DFT results

Ga2AsP in Cmmm
functional: HSE06
crystal density: 4.460 g cm⁻³
avg. NN distance r_NN: 2.389 Å
lattice parameter a: 9.541 Å
b-axis length: 9.713 Å
c-axis length: 3.942 Å
mean interatomic distance between arsenic and its 4 nearest neighbouring atoms: 2.457 Å

CoCuCrS4 in P222
functional: r²SCAN+rVV10
remark: doubtful
crystal density: 3.619 g cm⁻³
avg. NN distance r_NN: 2.166 Å
lattice parameter a: 5.121 Å
b-axis length: 5.205 Å
c-axis length: 5.211 Å
mean interatomic distance between copper and its 4 nearest neighbouring atoms: 2.269 Å

TaCu3Al2 in P4/mmm
functional: r2SCAN
crystal density: 8.770 g cm⁻³
avg. NN distance r_NN: 2.548 Å
lattice parameter a: 2.901 Å
c-axis length: 9.576 Å
avg. 1NN shell distance (Cu site): 2.728 Å

AuIn2 in No. 15
functional: PBEsol
crystal density: 10.90 g cm⁻³
avg. NN distance r_NN: 2.891 Å
lattice parameter a: 8.783 Å
b-axis length: 6.788 Å
c-axis length: 5.649 Å
lattice parameter β (conventional cell): 129.5 °
experimental value: AuIn2 (Fm-3m): density 10.3 g/cm³